SbAs(11-20) slab in R3m, film thickness 4.0 Å by AM05 → density of states within about 0.2 eV of the Fermi level 0.243 states/eV per atom